Calculated properties

amorphous InGaZnO4, Ga atom (bonded to 5 O; 3.92 Å from the defect) at an O vacancy holding two H (charge 0; as two H on metals; the missing O was bonded to 1 In and 2 Ga; nearest metals Ga at 2.0 Å, Ga at 2.0 Å, In at 2.4 Å, Zn at 2.9 Å and Zn at 3.0 Å)
functional: LAK on r²SCAN geometries
remark: such values missed their lab check; a learned potential made the glass
⁷¹Ga NMR quadrupolar coupling parameter C_Q: 20.4 MHz

amorphous Ga-Zn mixed oxide with a molar Ga-to-Zn ratio of 1:2, Ga atom (bonded to 4 O; 3.17 Å from the defect) at interstitial H (charge +1; as a hydroxyl; nearest metals Ga at 2.4 Å, Zn at 2.4 Å, Zn at 2.4 Å, Zn at 2.7 Å and Zn at 2.9 Å)
functional: LAK on r²SCAN geometries
remark: such values missed their lab check; a learned potential made the glass; includes a lasting rearrangement of the glass
⁷¹Ga NMR quadrupolar coupling parameter C_Q: 25.6 MHz

amorphous multicomponent oxide with In, Ga and Zn cations in a mole ratio of 10:1:1, Ga atom (bonded to 4 O; 3.25 Å from the defect) at interstitial H (charge +1; as a hydroxyl; nearest metals In at 2.5 Å, In at 2.6 Å, Zn at 2.8 Å, In at 3.1 Å and Ga at 3.3 Å)
functional: HSE06 on r²SCAN geometries
remark: such values missed their lab check; a learned potential made the glass
⁷¹Ga NMR quadrupolar coupling parameter C_Q: 15.5 MHz

amorphous multicomponent oxide with In, Ga and Zn cations in a mole ratio of 1:3:2, Ga atom (bonded to 4 O; 3.96 Å from the defect) at an O vacancy (charge +2; the missing O was bonded to 2 In and 2 Zn; nearest metals In at 2.0 Å, In at 2.2 Å, Zn at 2.7 Å, Zn at 3.2 Å and Zn at 3.7 Å)
functional: LAK on r²SCAN geometries
remark: such values missed their lab check; a learned potential made the glass
⁷¹Ga NMR quadrupolar coupling parameter C_Q: 14.2 MHz

amorphous Ga2O3, Ga atom (bonded to 4 O; 3.34 Å from the defect) at interstitial H (charge -1; as H on metal; nearest metals Ga at 1.5 Å, Ga at 2.9 Å, Ga at 2.9 Å, Ga at 3.0 Å and Ga at 3.3 Å)
functional: DFT-r2SCAN
remark: such values missed their lab check; a learned potential made the glass; usually not the lowest form at this charge
⁷¹Ga NMR quadrupolar coupling parameter C_Q: 24.8 MHz
ηQ: 0.17

amorphous In-Ga mixed oxide with a molar In-to-Ga ratio of 2:1, Ga atom (bonded to 4 O; 3.34 Å from the defect) at an O vacancy (charge 0; the missing O was bonded to 1 In and 2 Ga; nearest metals In at 1.7 Å, Ga at 1.8 Å, Ga at 2.5 Å, Ga at 3.3 Å and In at 3.4 Å)
functional: HSE06 on r²SCAN geometries
remark: such values missed their lab check; a learned potential made the glass; includes a lasting rearrangement of the glass
⁷¹Ga NMR quadrupolar coupling parameter C_Q: 7.9 MHz

amorphous multicomponent oxide with In, Ga and Zn cations in a mole ratio of 3:2:1, Ga atom (bonded to 5 O at 1.80 to 2.06 Å), quenched, defect-free, sample ID 2
functional: r²SCAN with semicore states
remark: such values missed their lab check; a learned potential made the glass
⁷¹Ga NMR quadrupolar coupling parameter C_Q: -27.6 MHz

amorphous In-Ga mixed oxide with a molar In-to-Ga ratio of 1:1, Ga atom (bonded to 4 O; 3.44 Å from the defect) at interstitial H (charge -1; as a hydroxyl; nearest metals In at 2.6 Å, In at 2.7 Å, Ga at 2.8 Å, In at 2.8 Å and In at 3.0 Å)
functional: LAK on r²SCAN geometries
remark: such values missed their lab check; a learned potential made the glass; the structure isn't a minimum in HSE06; metals trap two of the electrons, and in HSE06 such forms are almost never as stable as charge +1; includes a lasting rearrangement of the glass
⁷¹Ga NMR quadrupolar coupling parameter C_Q: 19.9 MHz

amorphous multicomponent oxide with In, Ga and Zn cations in a mole ratio of 1:3:6, Ga atom (bonded to 4 O; 3.12 Å from the defect) at an O vacancy holding one H (charge +1; as H on metal; the missing O was bonded to 2 Ga and 1 Zn; nearest metals Ga at 1.8 Å, Zn at 2.3 Å, Ga at 2.3 Å, Zn at 3.1 Å and Ga at 3.1 Å)
functional: DFT-r2SCAN
remark: such values missed their lab check; a learned potential made the glass
⁷¹Ga NMR quadrupolar coupling parameter C_Q: -13.4 MHz
ηQ: 0.56

amorphous multicomponent oxide with In, Ga and Zn cations in a mole ratio of 1:2:1, Ga atom (bonded to 5 O; 3.98 Å from the defect) at an O vacancy holding two H (charge +2; as one H on metal and a hydroxyl; the missing O was bonded to 2 In, 1 Ga and 1 Zn; nearest metals Zn at 2.0 Å, Ga at 2.1 Å, In at 2.5 Å, In at 2.9 Å and Ga at 3.2 Å)
functional: HSE06 on r²SCAN geometries
remark: such values missed their lab check; a learned potential made the glass
⁷¹Ga NMR quadrupolar coupling parameter C_Q: 15.2 MHz

amorphous Ga-Zn mixed oxide with a molar Ga-to-Zn ratio of 1:1, Ga atom (bonded to 4 O; 3.78 Å from the defect) at an O vacancy holding one H (charge -1; as H on metal; the missing O was bonded to 2 Ga and 2 Zn; nearest metals Ga at 1.5 Å, Ga at 1.6 Å, Zn at 1.9 Å, Zn at 2.4 Å and Zn at 2.9 Å)
functional: HSE06 on r²SCAN geometries
remark: such values missed their lab check; a learned potential made the glass; metals trap two of the electrons, and in HSE06 such forms are almost never as stable as charge +1
⁷¹Ga NMR quadrupolar coupling parameter C_Q: -15.9 MHz

amorphous In-Ga-Zn oxide (In:Ga:Zn = 4:2:3), Ga atom (bonded to 5 O; 3.59 Å from the defect) at an O vacancy (charge 0; the missing O was bonded to 2 In and 1 Ga; nearest metals Ga at 1.4 Å, In at 1.8 Å, In at 2.3 Å, Zn at 2.7 Å and Zn at 3.4 Å)
functional: DFT-r2SCAN
remark: such values missed their lab check; a learned potential made the glass
⁷¹Ga NMR quadrupolar coupling parameter C_Q: 9.1 MHz
ηQ: 0.85

amorphous In-Ga-Zn oxide (In:Ga:Zn = 1:4:1), Ga atom (bonded to 5 O; 2.73 Å from the defect) at interstitial H (charge +1; as a hydroxyl; nearest metals Ga at 2.5 Å, Ga at 2.5 Å, Ga at 2.7 Å, Ga at 2.7 Å and Ga at 2.8 Å)
functional: LAK on r²SCAN geometries
remark: such values missed their lab check; a learned potential made the glass
⁷¹Ga NMR quadrupolar coupling parameter C_Q: 11.8 MHz

amorphous In-Ga mixed oxide with a molar In-to-Ga ratio of 1:5, Ga atom (bonded to 4 O; 3.35 Å from the defect) at an O vacancy holding two H (charge 0; as two H on metals; the missing O was bonded to 1 In and 3 Ga; nearest metals Ga at 2.1 Å, Ga at 2.1 Å, In at 2.3 Å, Ga at 2.8 Å and In at 3.5 Å)
functional: LAK on r²SCAN geometries
remark: such values missed their lab check; a learned potential made the glass
⁷¹Ga NMR quadrupolar coupling parameter C_Q: 21.2 MHz

amorphous multicomponent oxide with In, Ga and Zn cations in a mole ratio of 1:1:4, Ga atom (bonded to 4 O at 1.82 to 1.87 Å) (the 2nd highest in coupling of 3 such), quenched, defect-free, sample ID 2
functional: DFT-r2SCAN
remark: such values missed their lab check; a learned potential made the glass
⁷¹Ga NMR quadrupolar coupling parameter C_Q: 16.1 MHz
ηQ: 0.57

amorphous multicomponent oxide with In, Ga and Zn cations in a mole ratio of 3:1:2, Ga atom (bonded to 4 O; 3.71 Å from the defect) at an O vacancy holding one H (charge +1; as H on metal; the missing O was bonded to 3 In; nearest metals In at 2.0 Å, In at 2.3 Å, In at 2.5 Å, Zn at 3.6 Å and In at 3.7 Å)
functional: LAK on r²SCAN geometries
remark: such values missed their lab check; a learned potential made the glass
⁷¹Ga NMR quadrupolar coupling parameter C_Q: 11.5 MHz